4H-SiC (space group P63mc), Be on Si's site, 4H polytype, hexagonal (h) Si site, charge -2 | HSE06 | Be self-force constant along the softest principal axis: 10.6 eV/Å² | on-site force constant of Be along the intermediate principal axis: 11.2 eV/Å² | on-site IFC of Be (stiffest axis): 11.2 eV/Å²
silicon, Be(Si) defect, in the q = -2 charge state | PBEsol | diagonal element of the isotropic on-site force-constant matrix of Be: 9.8 eV/Å²